{"compound": "hydroxylated monoclinic HfO2(-111) surface (2.3 terminal OH/nm², 2.3 bridging OH/nm²)", "system": "surface O atom (bonded to Hf, and to Hf of the adsorbate; level with the adsorbate-free surface's top heavy atom) beside the adsorbed product of the step O-H* + (O)2Hf(NEtMe)2* → (O)3Hf(NEtMe)* + HNEtMe (earlier: Hf(NEtMe)4 binds at O-H and loses NEtMe as HNEtMe, then the grafted group loses NEtMe as HNEtMe to another O-H), adsorbate coverage of 0.76 per nm²", "method": "HSE06 ΔSCF on r²SCAN+rVV10 geometries", "remark": "its lab check passed, but had no case like this; the product may have lower forms", "O 1s XPS peak position on a binding-energy scale zeroed at the adsorbate-free surface's vacuum level and calibrated with one measured line [eV]": 534.81, "XPS chemical shift of O 1s from the substrate component [eV]": -0.38}
{"compound": "Si0.5Ge0.5(100)-(2×1), with one H on each dimer atom", "system": "O atom (bonded to 2 Si of the surface) of reacted RuO4 (split into O3Ru (on Ge and Si) and O (on Si)), coverage 0.82 per nm²", "method": "HSE06 ΔSCF on r²SCAN+rVV10 geometries", "remark": "its lab check passed, but had no case like this; one random arrangement of the alloy; other products may be lower", "O 1s XPS peak position on a binding-energy scale zeroed at the adsorbate-free surface's vacuum level and calibrated with one measured line [eV]": 535.69}
{"compound": "(101) surface of α-cristobalite SiO2 with a single-silanol density of 4.9 nm⁻²", "system": "surface O atom (bonded to Si, and to Ru of the adsorbate; 0.3 Å below the adsorbate-free surface's top heavy atom) beside the adsorbed product of the step O-H* + Ru(EtCp)(dmpd) → O-Ru(dmpd)* + EtCpH (dmpd = 2,4-dimethylpentadienyl), adsorbate coverage of 0.61 per nm²", "method": "r²SCAN ΔSCF on r²SCAN+rVV10 geometries", "remark": "its lab check passed, but had no case like this; the product may have lower forms", "O 1s XPS peak position on a binding-energy scale zeroed at the adsorbate-free surface's vacuum level and calibrated with one measured line [eV]": 535.71, "XPS chemical shift of O 1s from the substrate component [eV]": -2.26, "initial-state part of BE(O 1s) − BE(substrate O 1s) [eV]": -1.32, "screening component of the substrate-referenced oxygen 1s binding-energy shift [eV]": -0.94}
{"compound": "clean C54-TiSi2(001)", "system": "O atom (bonded to H and O, and to Ti of the surface) of intact adsorbed H2O2, adsorbate coverage of 0.64 per nm²", "method": "r²SCAN ΔSCF on r²SCAN+rVV10 geometries", "remark": "its lab check passed, but had no case like this; the thin slab distorts; the surface is metastable, as it has a lower form; at best metastable, as a reacted form is lower", "E_B(O 1s) (E_F = 0, calibrated to one experimental line) [eV]": 533.18}
{"compound": "non-crystalline Al2O3 carrying 7.2 OH per nm² of surface", "system": "surface O atom (bonded to H and 2 Al; donating an H bond to O; 3.4 Å below the adsorbate-free surface's top heavy atom) beside reacted HF (split into F (on Al) and H (on O)), adsorbate coverage of 0.90 per nm²", "method": "HSE06 ΔSCF on r²SCAN+rVV10 geometries", "remark": "its lab check passed, but had no case like this; one small patch, and a learned potential made the glass; the surface is metastable, as it has a lower form; other products may be lower", "O 1s XPS peak position on a binding-energy scale zeroed at the adsorbate-free surface's vacuum level and calibrated with one measured line [eV]": 537.03, "XPS chemical shift of O 1s from the substrate component [eV]": 1.04}
{"compound": "gaseous benzaldehyde", "system": "O atom (bonded to C), isolated gas-phase molecule", "method": "HSE06 ΔSCF on r²SCAN+rVV10 geometries", "E_B(O 1s) (E_vac = 0, calibrated to one experimental line) [eV]": 537.40, "shift in O 1s core ionisation energy relative to oxygen attached to 2 H in H2O gas [eV]": -2.50}
{"compound": "bare Mo(110)", "system": "O atom (bonded to C; one of 3 alike) of intact adsorbed W(CO)6, coverage 0.89 per nm²", "method": "r²SCAN ΔSCF on r²SCAN+rVV10 geometries", "remark": "its lab check passed, but had no case like this; partly dissociated, with a bond stretched by over 18%; a charge-transfer final state, so the main line may lie higher", "E_B(O 1s) (E_F = 0, calibrated to one experimental line) [eV]": 532.63}
{"compound": "GeO2 film on the Ge(110) substrate", "system": "mean line of the regular O atoms inside the amorphous GeO2 in a stack", "method": "PBEsol ΔSCF on HSE06 geometries", "remark": "one small model of the interface", "B.E. of the O 1s photoelectron line w.r.t. E_v of Ge, after calibration to one measured line [eV]": 531.68}
{"compound": "gaseous butanal", "system": "O atom (bonded to C), isolated gas-phase molecule", "method": "PBEsol ΔSCF on r²SCAN+rVV10 geometries", "E_B(O 1s) (E_vac = 0, calibrated to one experimental line) [eV]": 538.29, "shift in O 1s core ionisation energy relative to oxygen attached to 2 H in H2O gas [eV]": -1.61}
{"compound": "monoclinic ZrO2(010) between TiN(001) electrodes with 5.5 more O per nm²", "system": "O atom (bonded to 4 Zr at 2.13 to 2.34 Å; 4.5 Å into the monoclinic ZrO2(010) from the electrode's outer plane) in a stack", "method": "r²SCAN ΔSCF", "remark": "atoms' shifts narrowly missed their lab check; one small model of the interface; the oxide's binding energies are probably too high", "E_B(O 1s) relative to E_F, calibrated to one measured peak [eV]": 530.84}
{"compound": "(2×2) phase of fcc-site O on Ir(111) at 1/4 ML coverage", "system": "O atom (bonded to C; one of 6 alike) of intact adsorbed dicobalt hexacarbonyl tert-butylacetylene, adsorbate coverage of 0.98 per nm²", "method": "PBEsol ΔSCF on r²SCAN+rVV10 geometries", "remark": "its lab check passed, but had no case like this; at best metastable, as a reacted form is lower; a charge-transfer final state, so the main line may lie higher", "E_B(O 1s) (E_F = 0, calibrated to one experimental line) [eV]": 533.22}
{"compound": "bare (100) face of TiN", "system": "O atom (bonded to H and C, and to Ti of the surface) of intact adsorbed tBuCOOH, adsorbate coverage of 0.86 per nm²", "method": "r²SCAN ΔSCF on r²SCAN+rVV10 geometries", "remark": "its lab check passed, but had no case like this; at best metastable, as a reacted form is lower", "E_B(O 1s) (E_F = 0, calibrated to one experimental line) [eV]": 533.20}